{"formula": "rutile TiO2 supercell (16 formula units) with 1 Dy substituting for Ti and 1 F for O", "case": "lowest-energy arrangement identified, zero stress, space group Cm (No. 8), axes of the ideal rutile cell with a ≤ b", "xc": "DFT (PBEsol)", "remark": "not checked against measurements; the rutile cell can't hold a distortion that may lower it", "unit-cell dimension a [angstrom]": 4.627, "cell parameter along the b axis [angstrom]": 4.628, "lattice parameter c [angstrom]": 2.987, "V per formula unit [Å3]": 31.97, "maximum angular distortion of the unit cell from 90° [degrees]": 1.3}
{"formula": "uncovered (111) face of CoSi2 with a terminal silicon–cobalt–silicon trilayer", "case": "surface Co atom (bonded to 7 Si, and to Si of the adsorbate; 0.4 Å below the adsorbate-free surface's top heavy atom) beside reacted SiBr4 (split into Br2Si (on Co and Si) and 2 × Br (on Co and Si)), at a coverage of 0.91/nm²", "xc": "RPBE ΔSCF on r2SCAN+rVV10 geometries", "remark": "its lab check passed, but had no case like this; other products may be lower", "ΔEB(Co 2p3/2) relative to the substrate line [eV]": 0.06}
{"formula": "amorphous In-Ga-O with In:Ga = 2:1", "case": "In atom (bonded to 6 O at 2.06 to 2.30 Å) (the higher in coupling of 2 such), undefected host, quenched structure no. 7", "xc": "LAK on r2SCAN geometries", "remark": "such values missed their lab check, which had only other elements; a learned potential made the glass", "C_Q(¹¹⁵In) [MHz]": -181}
{"formula": "AlEt3 adsorbed on hydroxylated wurtzite ZnO(0001), with 5.6 bridging OH per nm²", "case": "adsorbed as the whole molecule, 0.92 per square nanometre", "xc": "r2SCAN+rVV10", "remark": "the slab has an unscreened polarization field; at best metastable, as a reacted form is lower in r2SCAN+rVV10; a bond of the surface opens", "net Bader charge of the adsorbate [e]": 0.07, "adsorption-induced vacuum level shift [eV]": 1.39}
{"formula": "amorphous In-Ga-O with In:Ga = 1:2", "case": "O atom (bonded to 3 Ga at 1.80 to 2.20 Å), undefected host, quenched structure no. 4", "xc": "LAK on r2SCAN geometries", "remark": "such values missed their lab check; a learned potential made the glass", "electric quadrupole coupling constant C_Q of the O-17 nucleus [MHz]": -3.90}
{"formula": "amorphous In-Zn oxide (In:Zn = 1:2)", "case": "O atom (bonded to 1 In and 2 Zn; 3.15 Å from the defect) at interstitial H (charge -1; as a hydroxyl; nearest metals Zn at 2.5 Å, Zn at 2.6 Å, Zn at 2.6 Å, In at 2.7 Å and In at 2.7 Å)", "xc": "r2SCAN meta-GGA", "remark": "such values missed their lab check; a learned potential made the glass; it may ionize in a larger cell; metals trap two of the electrons, and in HSE06 such forms are almost never as stable as charge +1; includes a lasting rearrangement of the glass", "electric quadrupole coupling constant C_Q of the O-17 nucleus [MHz]": 4.81, "ηQ": 0.10}
{"formula": "monoclinic ZrO2", "sg": "P21/c, no. 14", "case": "Si incorporated on the Zr sublattice complexed with Ti incorporated on the Zr sublattice, charge +1, spin 1/2, about C1 symmetry, nucleus: Zr with 7 O at 2.02 to 2.46 Å, 2.12 Å from the atom with the most spin", "xc": "HSE06 hybrid DFT", "remark": "a lower, rearranged state exists; the isotropic part is numerically unsure by about 3 MHz; the isotropic part lacks core polarization", "⁹¹Zr Fermi contact term A_iso [MHz]": 13.0}
{"formula": "(0001) face of beta-Si3N4 bearing 6.0 NH2 and 6.0 NH species per square nanometre", "case": "O atom (in a molecule with no bond to the surface; bonded to C; one of 6 alike) of intact adsorbed dicobalt hexacarbonyl tert-butylacetylene, at a coverage of 0.67/nm²", "xc": "r2SCAN ΔSCF on r2SCAN+rVV10 geometries", "remark": "its lab check passed, but had no case like this; less sure, as electrons probably drifted into a level that the hole pulls down", "O 1s binding energy (referenced to the vacuum level of the adsorbate-free surface, calibrated to one measured line) [eV]": 538.51}
{"formula": "monoclinic HfO2", "case": "Ca incorporated on the Hf sublattice complexed with H in an interstitial position, total magnetic moment 0 μB for q = +1 and 1 μB for q = 0, metastable configuration at q = 0", "xc": "HISS", "remark": "one charge is never the lowest (negative U); such values missed their lab check", "photon energy of vertical emission on electron capture at charge +1, if radiative [eV]": 0.16}
{"formula": "α-quartz SiO2", "case": "Ge incorporated on the Si sublattice complexed with an O interstitial, charge-state-specific ground-state geometry", "xc": "r2SCAN meta-GGA", "remark": "not checked against measurements", "relaxation volume in charge state -1 with the Fermi level at the valence band maximum [Å3]": 14.1, "ΔV_rel (q = -1, EF = EC) [Å3]": -0.8}
{"formula": "NH-decorated O vacancy near the interface of amorphous Al2O3 on a β-Ga2O3(-201) substrate", "case": "z = 1.1 Å into amorphous Al2O3, with z = 0 at interface 1", "xc": "HSE06 hybrid DFT", "remark": "one site in one model; a metastable level; the passivant doesn't stay bonded at the defect; this method missed its lab check", "charge transition level (CTL) +1/0 with the β-Ga2O3 VBM set to zero [eV]": 1.45}
{"formula": "the reaction CH3OH* → CH3* + OH* on Al-terminated NiAl(100)", "xc": "optB88-vdW//rev-vdW-DF2", "remark": "not checked against measurements", "surface reaction energy ΔE, each adsorbate in its own cell [eV]": -2.39}
{"formula": "aqueous cleavage of the Si-O bond of SiF-O at a corner of the prism Si6O9, on the edge between its two triangles, whose other corners bear H (a cluster model of SiO2) by water", "case": "extra explicit H2O: 3, medium: pure water, path: associative, not the lowest found", "xc": "ωB97M-V/SMD//B3LYP-D4", "remark": "this method missed its lab check", "Gibbs energy of activation at 25 °C taken as the largest increase from the reactants or any preceding minimum [kJ/mol]": 62.5}
{"formula": "gas-phase dissociation Mg(EtCp)(OH) → Mg(OH) + EtCp", "xc": "ωB97M-V//ωB97X-D3(BJ)", "remark": "not checked against measurements", "BDE(0 K) [eV]": 3.49}
{"formula": "tetragonal (P42/nmc) Hf0.5Zr0.5O2 with Ge on 3.12% of the cation sites and Ce on 3.12% of the cation sites", "case": "stress-free, one quasi-random Hf15Zr15GeCeO64 cell", "xc": "DFT-LDA", "remark": "not checked against measurements", "orientationally averaged ε∞": 5.47}
{"formula": "GaN", "case": "Fe incorporated on the Ga sublattice complexed with Li incorporated on the Ga sublattice, charge -1, spin 3, about Cs symmetry, nucleus: Ga with 4 N at 1.90 to 1.98 Å, 3.15 Å from the atom with the most spin, mean of 2 alike", "xc": "DD-PBE0 on HSE06 geometries", "remark": "a state with opposed spins is lower; not HSE06's ground state; the isotropic part lacks core polarization", "gallium-69 contact hyperfine constant [MHz]": 12.7, "axial hyperfine coupling constant b of ⁶⁹Ga (with A∥ = a + 2b) [MHz]": 1.31}